First-principles data

With r²SCAN+rVV10, we obtain for RbPdH4 [P4/mmm, no. 123] a density of 4.68 g/cm³, a cohesive energy of 2.62 eV/atom and a states at Fermi level of 0.066 per eV per atom.
Calculations on MgGeF6 (magnesium hexafluorogermanate) [R-3, no. 148] with DFT-HSE06 yield a calculated least direct gap of 8.73 eV.
Calculations on RbK3Nb4N8 [P-4] with DFT-HSE06 yield a formation energy of -0.85 eV/atom.
Calculations on HgZnSiTe4 [I-4, no. 82] with r²SCAN+rVV10 yield a density of 6.22 g/cm³, an energy above competing phases of 22 meV/atom and a cohesive energy of 2.69 eV/atom.
Calculations on ScTa3C4 [Pm-3m, no. 221] with DFT-PBEsol yield a lowest plasma frequency of any direction of 6.21 eV, a highest plasma frequency of any direction of 6.21 eV, a root-mean-square Fermi velocity of 7.93 10⁵ m/s, a resistivity times mean free path of 10.2 10⁻¹⁶ Ω m², a resistivity times mean free path, along the best axis of 10.2 10⁻¹⁶ Ω m² and a resistivity times mean free path, along the worst axis of 10.2 10⁻¹⁶ Ω m².
Calculations on Y2NI2 [P-3m1] with r²SCAN+rVV10 yield a magnetic moment of 0.00 μB/atom.
With DFT-r2SCAN, we obtain for SrBeSbH [P3m1, no. 156] an electronic permittivity by r2SCAN of 8.58.
Calculations on Cs3AgO [R-3, no. 148] with r²SCAN, of the electrons alone yield a refractive index of 2.085 and a birefringence of 0.001.